DFT results

formula  space group  case  functional  remark  ³¹P HFC Axx (principal value of smallest magnitude) [MHz]  ³¹P hyperfine parameter Ayy (principal value of intermediate magnitude) [MHz]  largest-magnitude principal value of the ³¹P hyperfine tensor [MHz]
cubic GaP  -  Hᵢ-Va(Ga) complex, charge -1, spin 1/2, about Cs symmetry, nucleus: P with 4 Ga at 2.36 to 2.38 Å, 3.82 Å from the atom with the most spin, mean of 2 alike  HSE06  the isotropic part lacks core polarization  23.6  24.5  77.2
zinc-blende InP  F-43m  In on P's site, charge +3, spin 1/2, about Cs symmetry, nucleus: P with 4 In at 2.54 to 2.56 Å, 7.39 Å from the atom with the most spin, mean of 2 alike  HSE06  this charge is never the stable one; the isotropic part lacks core polarization  13.6  14.0  30.6